DFT results

TiRhCu [No. 107] by DFT-LDA => resistivity times mean free path, ρλ (in the basal plane) 18.68 10⁻¹⁶ Ω m², resistivity times mean free path, ρλ (along c) 23.63 10⁻¹⁶ Ω m²
Hf$_2$InC [No. 160] by DFT-LDA => resistivity times mean free path, ρλ (in the basal plane) 15.20 10⁻¹⁶ Ω m², resistivity times mean free path, ρλ (along c) 134.2 10⁻¹⁶ Ω m²
Hf$_3$ZnAl$_2$ [No. 123] by DFT (PBEsol) => resistivity times mean free path, ρλ (in the basal plane) 8.322 10⁻¹⁶ Ω m², resistivity times mean free path, ρλ (along c) 18.46 10⁻¹⁶ Ω m², Poisson's ratio (Hill average) 0.310, longitudinal speed of sound in a polycrystal 4.291 km/s, transverse speed of sound in a polycrystal 2.253 km/s, elastic Debye temperature 286.6 K
TaAs [No. 160] by r2SCAN meta-GGA => resistivity times mean free path, ρλ (in the basal plane) 15.60 10⁻¹⁶ Ω m², resistivity times mean free path, ρλ (along c) 37.76 10⁻¹⁶ Ω m²
YAgP [P-6m2] by optPBE-vdW => resistivity times mean free path, ρλ (in the basal plane) 15.88 10⁻¹⁶ Ω m², resistivity times mean free path, ρλ (along c) 14.30 10⁻¹⁶ Ω m²
VRuSi [No. 107], on the lattice of MoRuSi by r²SCAN+D3(BJ)-ATM => resistivity times mean free path, ρλ (in the basal plane) 13.62 10⁻¹⁶ Ω m², resistivity times mean free path, ρλ (along c) 7.921 10⁻¹⁶ Ω m²
Pt$_2$ZnGa$_2$ [No. 164] by DFT (PBEsol) => resistivity times mean free path, ρλ (in the basal plane) 10.19 10⁻¹⁶ Ω m², resistivity times mean free path, ρλ (along c) 14.31 10⁻¹⁶ Ω m², Poisson's ratio (Hill average) 0.358, longitudinal speed of sound in a polycrystal 4.245 km/s, transverse speed of sound in a polycrystal 1.996 km/s, elastic Debye temperature 265.5 K
HfPdGe [No. 187] by r2SCAN meta-GGA => resistivity times mean free path, ρλ (in the basal plane) 24.09 10⁻¹⁶ Ω m², resistivity times mean free path, ρλ (along c) 9.228 10⁻¹⁶ Ω m²
rock salt ZrN, -3% uniaxial strain along [111] by r2SCAN meta-GGA => resistivity times mean free path, ρλ (in the basal plane) 6.842 10⁻¹⁶ Ω m², resistivity times mean free path, ρλ (along c) 6.944 10⁻¹⁶ Ω m², energy relative to the unstrained cell 11.66 meV/atom, uniaxial stress, positive in tension -10.12 GPa
PtRh [No. 187] by mBEEF => resistivity times mean free path, ρλ (in the basal plane) 4.043 10⁻¹⁶ Ω m², resistivity times mean free path, ρλ (along c) 3.721 10⁻¹⁶ Ω m²
Mo$_2$RuAl [No. 99], on the lattice of Mo2RuCu by DFT (PBEsol) => resistivity times mean free path, ρλ (in the basal plane) 9.957 10⁻¹⁶ Ω m², resistivity times mean free path, ρλ (along c) 10.84 10⁻¹⁶ Ω m²
TiN [No. 194], started as NiAs type by DFT (PBEsol) => resistivity times mean free path, ρλ (in the basal plane) 14.79 10⁻¹⁶ Ω m², resistivity times mean free path, ρλ (along c) 6.377 10⁻¹⁶ Ω m², energy relative to the rocksalt structure 251.4 meV/atom
ZrAuIn [No. 186] by DFT (PBEsol) => resistivity times mean free path, ρλ (in the basal plane) 36.67 10⁻¹⁶ Ω m², resistivity times mean free path, ρλ (along c) 34.34 10⁻¹⁶ Ω m², Poisson's ratio (Hill average) 0.292, longitudinal speed of sound in a polycrystal 4.112 km/s, transverse speed of sound in a polycrystal 2.227 km/s, elastic Debye temperature 270.7 K
Zr$_2$Ti$_3$Ir [No. 166] by DFT (PBEsol) => resistivity times mean free path, ρλ (in the basal plane) 16.28 10⁻¹⁶ Ω m², resistivity times mean free path, ρλ (along c) 13.25 10⁻¹⁶ Ω m², Poisson's ratio (Hill average) 0.327, longitudinal speed of sound in a polycrystal 5.263 km/s, transverse speed of sound in a polycrystal 2.670 km/s, elastic Debye temperature 341.5 K
TaGe [I41/amd] by r2SCAN meta-GGA => resistivity times mean free path, ρλ (in the basal plane) 7.996 10⁻¹⁶ Ω m², resistivity times mean free path, ρλ (along c) 8.750 10⁻¹⁶ Ω m²
LaAgSb [No. 187] by BEEF-vdW => resistivity times mean free path, ρλ (in the basal plane) 19.66 10⁻¹⁶ Ω m², resistivity times mean free path, ρλ (along c) 13.89 10⁻¹⁶ Ω m²
IrRh2 [I4/mmm] by DFT (PBEsol) => resistivity times mean free path, ρλ (in the basal plane) 3.687 10⁻¹⁶ Ω m², resistivity times mean free path, ρλ (along c) 4.460 10⁻¹⁶ Ω m²
La$_2$OCl [No. 166] by BEEF-vdW => resistivity times mean free path, ρλ (in the basal plane) 12.35 10⁻¹⁶ Ω m², resistivity times mean free path, ρλ (along c) 13.33 10⁻¹⁶ Ω m²
Hf$_2$Zn [No. 139] by r2SCAN meta-GGA => resistivity times mean free path, ρλ (in the basal plane) 10.66 10⁻¹⁶ Ω m², resistivity times mean free path, ρλ (along c) 21.11 10⁻¹⁶ Ω m²
Cu$_3$Ge [No. 139] by DFT (PBEsol) => resistivity times mean free path, ρλ (in the basal plane) 8.638 10⁻¹⁶ Ω m², resistivity times mean free path, ρλ (along c) 11.92 10⁻¹⁶ Ω m², energy relative to the Pm-3m structure 0.34 meV/atom
Nb5In [P4/mmm] by DFT (PBEsol) => resistivity times mean free path, ρλ (in the basal plane) 9.296 10⁻¹⁶ Ω m², resistivity times mean free path, ρλ (along c) 15.95 10⁻¹⁶ Ω m², Poisson's ratio (Hill average) 0.359, longitudinal speed of sound in a polycrystal 5.145 km/s, transverse speed of sound in a polycrystal 2.410 km/s, elastic Debye temperature 307.7 K
IrPd3 [I4/mmm] by DFT (PBEsol) => resistivity times mean free path, ρλ (in the basal plane) 5.430 10⁻¹⁶ Ω m², resistivity times mean free path, ρλ (along c) 8.812 10⁻¹⁶ Ω m²
Au$_3$Sb [No. 139] by r2SCAN meta-GGA => resistivity times mean free path, ρλ (in the basal plane) 11.62 10⁻¹⁶ Ω m², resistivity times mean free path, ρλ (along c) 11.79 10⁻¹⁶ Ω m²
W [Im-3m], +0.5% uniaxial strain along [111] by r²SCAN+rVV10 => resistivity times mean free path, ρλ (in the basal plane) 8.659 10⁻¹⁶ Ω m², resistivity times mean free path, ρλ (along c) 8.700 10⁻¹⁶ Ω m², energy relative to the unstrained cell 0.335 meV/atom, uniaxial stress, positive in tension 1.540 GPa